Hg3Zn2Te5 in C2, (100) surface, 20.0 Å film by r2SCAN+D3(BJ) => ionization potential 5.45 eV
BaSr2CrF8 in P-1, triclinic, (110) surface, 3.5 Å film by HSE06 hybrid DFT => ionization potential 6.38 eV
Sr2Pb in Pnma, orthorhombic, (001) surface, 20.2 Å film by HISS+SOC (remark: doubtful: the k-points may have missed a band edge, or a crossing of bands) => ionization potential 2.63 eV
FrK2H3 in P-3m1, (11-20) surface, 8.3 Å film by DFT (PBEsol) => ionization potential 3.20 eV
BiAs3Se6 in P21/m, monoclinic, (010) surface, 7.7 Å film by r2SCAN meta-GGA => ionization potential 5.44 eV
BaRuV2O8 in P-3m1, trigonal, (10-10) surface, 9.5 Å film by HSE06 hybrid DFT => ionization potential 5.95 eV
Sb2AsSe2 in C2/m, monoclinic, two-dimensional crystal, 2 layers by HSE12s+SOC => ionization potential 4.59 eV
Na2CdSTe in P3m1, trigonal, (11-20) surface, 11.4 Å film by WC => ionization potential 4.71 eV
BaSnNb2O8 in C2/m, monoclinic, (100) surface, 4.5 Å film by vdW-DF3-opt2 => ionization potential 6.15 eV
KPdH in Cmcm, orthorhombic, (100) surface, 8.2 Å film by DFT-LDA => ionization potential 3.56 eV
KAuSe in Cmcm, (100) surface, 9.7 Å film by r2SCAN meta-GGA => ionization potential 4.49 eV
BaAl2S4 in I422, (100) surface, 7.7 Å film by r2SCAN+D4 => ionization potential 6.52 eV
praseodymium oxytelluride in I4/mmm, tetragonal, (100) surface, 4.0 Å film by r2SCAN meta-GGA => ionization potential 3.83 eV
TlHF2, (100)-oriented film, about 9 Å thick (on the ordered crystal's own axes), with Br for the outermost F by r2SCAN meta-GGA => ionization potential 7.28 eV
CsInVCl6 in P312, trigonal, (11-20) surface, 6.5 Å film by HISS (remark: not the ground state) => ionization potential 6.79 eV
AgMnBr3 in C2/m, monoclinic, (110) surface, 11.5 Å film by HISS => ionization potential 8.00 eV
CdHg2Se2Te in Cmc21, orthorhombic, (100) surface, 19.8 Å film by vdW-DF2 => ionization potential 5.47 eV
Al3PAs2 in P63mc, (10-10) surface, 3.4 Å film by HSEsol => ionization potential 6.22 eV
strontium phosphide in P-3m1, trigonal, (10-10) surface, 8.8 Å film by mBEEF => ionization potential 3.65 eV
MgHg2SSe2 in Cmc21, orthorhombic, (010) surface, 10.9 Å film by HLE16 => ionization potential 7.24 eV
Sn2Si5 in C2/m, monoclinic, (001) surface, 9.2 Å film, hydrogen-capped by DFT-LDA => ionization potential 4.68 eV
Ga3As2Sb in P31m, trigonal, (10-10) surface, 6.2 Å film by DFT-LDA => ionization potential 5.40 eV
β-silver gallium oxide, (010) surface, 7.1 Å film by HSE06 hybrid DFT => ionization potential 6.83 eV
CaMgSi2P4 in I-4, tetragonal, (100) surface, 15.8 Å film by HSE06 hybrid DFT => ionization potential 5.80 eV
Hg2SeTe in Pmn21, (010) surface, 9.0 Å film by TASK => ionization potential 5.18 eV
Ga4AlN2P3 in R3m, rhombohedral, (11-20) surface, 7.2 Å film by optB88-vdW => ionization potential 5.65 eV
In2AlP3 in Cmc21, orthorhombic, (110) surface, 11.9 Å film by HSE12 => ionization potential 6.03 eV
B3N2P in I-4m2, tetragonal, (100) surface, 5.5 Å film by r2SCAN+D3(BJ)-ATM => ionization potential 4.52 eV
cobalt phosphoselenide in Pbca, orthorhombic, (001) surface, 11.1 Å film by r2SCAN+rVV10 => ionization potential 5.11 eV
W3MoS8 in Pm, sheet, 2 layers by r2SCAN+rVV10 (remark: doubtful) => ionization potential 5.57 eV
Y6NiBr10 in P-1, triclinic, (001) surface, 8.3 Å film by HSE06 hybrid DFT => ionization potential 4.24 eV
WMoS3Se in P2/m, monoclinic, two-dimensional crystal, 2 layers by TM => ionization potential 5.65 eV